Calculated properties

NaBiZn2Te4 [P-3m1] | r2SCAN meta-GGA | ε_∞ (r2SCAN): 10.07
Rb3(NO2)Br2 [P1] | r2SCAN meta-GGA | ε_∞ (r2SCAN): 2.33
HfSnS3 [Pnma] | r2SCAN meta-GGA | ε_∞ (r2SCAN): 7.96
CsSrBiO3 [P-3m1] | r2SCAN meta-GGA | ε_∞ (r2SCAN): 3.71
SrCdZnO3 [Cc] | r2SCAN meta-GGA | ε_∞ (r2SCAN): 4.04
Na2ZnTiO4 [P2/c] | r2SCAN meta-GGA | ε_∞ (r2SCAN): 4.05
CsC2O2 [C2/m] | r2SCAN meta-GGA | ε_∞ (r2SCAN): 2.65
LuAgCdSe3 [Imm2] | r2SCAN meta-GGA | ε_∞ (r2SCAN): 8.85
BaTaNbO6 [Pmc2_1] | r2SCAN meta-GGA | ε_∞ (r2SCAN): 4.69
LiTlO [R-3m] | r2SCAN meta-GGA | ε_∞ (r2SCAN): 6.66
LuInGa2O6 [Cm] | r2SCAN meta-GGA | ε_∞ (r2SCAN): 3.78
cubic sodium tetraselenophosphate | r2SCAN meta-GGA | ε_∞ (r2SCAN): 4.82